Computed values

r2SCAN+rVV10 predicts that Mo2Te3Se in P-6m2 has a magnetic moment of 0.00 μB/atom.
r²SCAN predicts that Sc4Hf8Ta4C15 in R-3m has a magnetic moment of 0.00 μB/atom.
r²SCAN gives AlOsFe2Ge2 in I4mm a magnetic moment of 0.00 μB/atom.
r²SCAN predicts that Si12O23 in P2 has a magnetic moment of 0.00 μB/atom.
r2SCAN+rVV10 gives Gd20O37 in C2/m a magnetic moment of 0.00 μB/atom.
r²SCAN predicts that Sn2CaBa in Pmmn has a magnetic moment of 0.00 μB/atom.
r2SCAN+U gives TiPdO3 in R-3 a magnetic moment of 0.00 μB/atom.
r2SCAN+U+rVV10 predicts that delafossite copper gallium oxide in R-3m has a magnetic moment of 0.00 μB/atom.
r2SCAN+rVV10 gives NbInO3 in P4mm a magnetic moment of 0.00 μB/atom.
optB86b-vdW predicts that Ga7Ge9Te8 in R3m has a magnetic moment of 0.00 μB/atom.
r²SCAN gives RbHf2Zr3N6 in P-3m1 a magnetic moment of 0.00 μB/atom.
r²SCAN predicts that LaCaLiTeO6 in Pc has a magnetic moment of 0.00 μB/atom.
r²SCAN gives Mg3Se2S in P63/mmc a magnetic moment of 0.00 μB/atom.
r²SCAN gives Sn7O8 in P2_1/c a magnetic moment of 0.00 μB/atom.
GGA-PBEsol predicts that Zr4N5H in Cm has a magnetic moment of 0.00 μB/atom.
r2SCAN+rVV10 gives PdCs4Te2Cl2 in Cmmm a magnetic moment of 0.00 μB/atom.